First-principles data

monoclinic Cl$_6$CsIn$_2$Rb (space group Cm, monoclinic) | PBEsol | electron effective mass 1.32 m_e